DFT results

optB88-vdW run on KFeAgF6 (100) surface in #5, thickness t = 11.8 Å (remark: doubtful: it includes the strain energy of another functional's geometry) finished: specific surface energy = 0.50 J/m^2
r2SCAN+SOC run on Li2BaCaP2 in P-3m1, (11-20) surface, 8.8 Å film (remark: doubtful: it includes the strain energy of another functional's geometry) finished: specific surface energy = 0.74 J/m^2
HSE06 run on CuMoO4-III in P-1, (001) surface, 17.4 Å film (remark: not the ground state) finished: specific surface energy = 0.29 J/m^2
HSE06 run on TiNiCuAl (110) surface in #216, thickness t = 10.4 Å (remark: doubtful: it includes the strain energy of another functional's geometry) finished: specific surface energy = 2.02 J/m^2
HSE06 run on NbCoGe (001) surface in #62, thickness t = 7.1 Å (remark: doubtful: it includes the strain energy of another functional's geometry) finished: specific surface energy = 3.03 J/m^2
SOGGA run on Sc4InAl (11-20) surface in #187, thickness t = 9.8 Å (remark: doubtful: it includes the strain energy of another functional's geometry) finished: specific surface energy = 1.40 J/m^2
HSE06 run on Mn2ZnC (10-10) surface in #194, thickness t = 12.2 Å (remark: doubtful: it includes the strain energy of another functional's geometry) finished: specific surface energy = 1.57 J/m^2
r2SCAN+SOC run on PdAu6In2 (001) surface in #12, thickness t = 8.0 Å (remark: doubtful: it includes the strain energy of another functional's geometry) finished: specific surface energy = 0.99 J/m^2
PBEsol run on Fe8Pt (100) surface in #139, thickness t = 12.8 Å finished: specific surface energy = 2.78 J/m^2
GAM run on YNi4ZnSn2 in R-3m, (11-20) surface, 10.5 Å film (remark: doubtful: it includes the strain energy of another functional's geometry) finished: specific surface energy = 1.23 J/m^2
LDA run on GaAlGe (110) surface in #216, thickness t = 4.4 Å (remark: doubtful: it includes the strain energy of another functional's geometry) finished: specific surface energy = 0.87 J/m^2
HSE06 run on In2Ga3PAs4 (100) surface in #44, thickness t = 8.2 Å finished: specific surface energy = 0.60 J/m^2
r2SCAN run on Ba2ZnAl (11-20) surface in #160, thickness t = 6.7 Å finished: specific surface energy = 0.52 J/m^2
LDA run on L12 TiAl3 in Pm-3m, (111) surface, 11.4 Å film (remark: doubtful: it includes the strain energy of another functional's geometry) finished: specific surface energy = 1.21 J/m^2
PET-OMAD-S (machine-learned potential) run on LaIrZn in Pnma, (100) surface, 10.6 Å film finished: specific surface energy = 1.45 J/m^2
SevenNet-l3i5 (machine-learned potential) run on HfTi2C2N (110) surface in #107, thickness t = 8.8 Å finished: specific surface energy = 1.53 J/m^2
PET-OMAD-S (machine-learned potential) run on CsO in Cmce, (110) surface, 8.0 Å film finished: specific surface energy = 0.22 J/m^2
LDA run on Co2Ni7 (11-20) surface in #162, thickness t = 8.5 Å (remark: doubtful: it includes the strain energy of another functional's geometry) finished: specific surface energy = 3.24 J/m^2
PBEsol run on RhCu4Al5 (110) surface in #83, thickness t = 18.6 Å finished: specific surface energy = 1.72 J/m^2
BLYP run on YScGe2 in Pmc21, (010) surface, 5.6 Å film (remark: doubtful: it includes the strain energy of another functional's geometry) finished: specific surface energy = 1.04 J/m^2
PET-MAD-S 1.6 (machine-learned potential) run on CaRh2Al2 (100) surface in #129, thickness t = 8.5 Å finished: specific surface energy = 1.45 J/m^2
r2SCAN run on thallous chloride (TlCl) in #225, (001) surface plane, thickness t = 12.7 Å finished: specific surface energy = 0.07 J/m^2
PET-MAD-S 1.6 (machine-learned potential) run on BaAu3Bi3 (0001) surface in #176, thickness t = 4.8 Å finished: specific surface energy = 0.53 J/m^2
r2SCAN run on Ta4Ga2C (100) surface in #55, thickness t = 7.2 Å finished: specific surface energy = 2.44 J/m^2